Simulation summary

Formula; Symmetry; Case; experimental value; Functional; Specific surface energy [J/m2]
Cd2P2O7(001) surface; P-1, No. 2; -; -; r2SCAN meta-GGA; 0.48
Ba2LuSbO6; Fm-3m; (210) surface; -; r2SCAN meta-GGA; 1.41
Ca4P2O; I4/mmm; (001) surface; -; r2SCAN+rVV10; 0.81
Bi4O7(110) surface; P-1, No. 2; -; -; r2SCAN+rVV10; 0.64
rock-salt SnSe; Fm-3m; (100) surface; -; r2SCAN+rVV10; 0.34
ordered Sn0.5Ge0.5Se(110) surface; Pm, No. 6; -; -; r2SCAN+rVV10; 0.29
CaCd7O8(10-10) surface; P-6m2, No. 187; -; -; r2SCAN meta-GGA; 0.84
Au4InSb3(201) surface; Cmmm, No. 65; -; -; r2SCAN+rVV10; 0.65
ordered Sn0.25Ge0.75(110) surface; P-4m2, No. 115; -; -; r2SCAN meta-GGA; 0.93
Nb2Cr2C3(31-1) surface; C2/m, No. 12; spin-paired calculation; -; DFT (PBEsol); 2.17
trigonal Mg3Bi2(01-12) surface; -; -; -; r2SCAN+rVV10; 0.51
hexagonal diamond Si; P63/mmc; (20-21) surface; Si (Fd-3m): surface energy = 1.24 J/m² (single crystal, solid-vapour); r2SCAN meta-GGA; 1.43